Simulation summary

We ran GGA-PBEsol on Na2WO4 (space group Fd-3m) and found that its low-frequency dielectric constant is 6.1. In experiments on it, the static permittivity is 5.8 (ceramic, microwave frequency, cold sintered, over 92% dense).
When rhombohedral Li$_2$TaNbO$_6$ (space group R3, No. 146) is calculated with GGA-PBE, the low-frequency dielectric constant is 41.0.
We ran PBE+D3(BJ) on ZrCl4 (space group P2/c) and found that its low-frequency dielectric constant is 6.0.
We ran GGA-PBE on tetragonal Sr$_2$SnTiO$_6$ (space group P4mm, No. 99) and found that its low-frequency dielectric constant is 44.9.